We ran DD-r2SCAN on a Ti$_{i}$ center in Si (silicon) (in its lowest form at each charge) and found that its relaxation volume (charge +1, Fermi level at the valence band top) is 9.0 Å³, its relaxation volume (charge +1, Fermi level at the conduction band bottom) is 6.3 Å³, its slope of the formation energy with tensile biaxial strain in the (001) plane (charge +1, Fermi level at the valence band top) is -70 meV/% and its slope of the formation energy with tensile strain under uniaxial stress along [110] (charge +1, Fermi level at the valence band top) is -33 meV/%. When a B$_{Si}$ center in 3C-silicon carbide (F$\bar{4}$3m, No. 216) (in its lowest form at each charge) is calculated with DD-r2SCAN (remark: not checked against measurements), the relaxation volume (charge 0) is -3.9 Å³, the slope of the formation energy with tensile biaxial strain in the (001) plane (charge 0) is 77 meV/%, the slope of the formation energy with tensile strain under uniaxial stress along [110] (charge 0, minimum over orientations) is 18 meV/% and the slope of the formation energy with tensile strain under uniaxial stress along [110] (charge 0, maximum over orientations) is 64 meV/%. We ran HSE06 on a Hg$_{Hf}$ center in monoclinic hafnium oxide (P2$_1$/c, No. 14) (in its lowest form at each charge) (remark: not checked against measurements) and found that its relaxation volume (charge -2, Fermi level at the valence band top) is 10.4 Å³, its relaxation volume (charge -2, Fermi level at the conduction band bottom) is 10.3 Å³, its slope of the formation energy with tensile biaxial strain in the (001) plane (charge -2, Fermi level at the valence band top) is -249 meV/% and its slope of the formation energy with tensile strain under uniaxial stress along [100] (charge -2, Fermi level at the valence band top) is -127 meV/%. When Ar on Rh's site in Rh (Fm-3m) is calculated with r2SCAN, the relaxation volume (216-site supercell) is 7.8 Å³, the distance from the defect atom to the nearest Rh atom is 2.77 Å and the Bader charge of the Ar defect atom is -0.10 e. When a H$_{i}$-Mg$_{Al}$ pair in theta-alumina (in its lowest form at each charge) is calculated with HSEsol (remark: not checked against measurements), the relaxation volume (charge +1, Fermi level at the valence band top) is 7.6 Å³ and the relaxation volume (charge +1, Fermi level at the conduction band bottom) is 14.8 Å³. When a N$_{O}$-Li$_{Zn}$ pair in monoclinic InGaZnO$_4$ (IGZO) (P2/m, No. 10) (with its cations ordered, in its lowest form at each charge) is calculated with r2SCAN (remark: not checked against measurements), the relaxation volume (charge +3, Fermi level at the valence band top) is 14.5 Å³ and the relaxation volume (charge +3, Fermi level at the conduction band bottom) is 24.0 Å³. We ran PBEsol on a Cl$_{i}$ center in cubic diamond (carbon) (in the lowest form on its migration path) (remark: the same calculation in r2SCAN missed its lab check) and found that its relaxation volume (charge +1, Fermi level at the valence band top) is 17.8 Å³ and its relaxation volume (charge +1, Fermi level at the conduction band bottom) is 18.6 Å³.